Computed values

gaseous Ru(CO)4(PH3)⁻, doublet, in loosely held pieces, anion of: tetracarbonyl(phosphine)ruthenium by ωB97X-D3(BJ) => shortest Ru–C distance 1.888 Å, ruthenium–phosphorus distance 4.179 Å